Calculated properties

When TS3 for W–O cleavage by H<sub>3</sub>PO<sub>4</sub> in the WO<sub>3</sub> cluster model WO<sub>2</sub>(OH)-OWO<sub>2</sub>OH in aqueous solution (no further explicit waters, etchant at 1 mol/L, a path on which the metal first binds the new group; at this point: W-O breaks) is calculated with ωB97M-V/SMD//B3LYP-D4, the W-O Wiberg bond order (bond to the leaving group) is 0.04, the intrinsic atomic orbital charge on the central W is 2.16 e and the intrinsic atomic orbital charge on the leaving O is -0.70 e.